formula	symmetry	system	method	remark	result
Pd-Ni compound PdNi5	P-62m, #189	-	DFT (r2SCAN)	doubtful: it includes the strain energy of another functional's geometry	formation energy from the elements 0.08 eV/atom
TiSn3S7Se	R3m, #160	+2% uniaxial strain along [0001]	LAK	doubtful: the k-points may have missed a band edge, or a crossing of bands	hole conductivity effective mass (directional harmonic mean) 1.594 m₀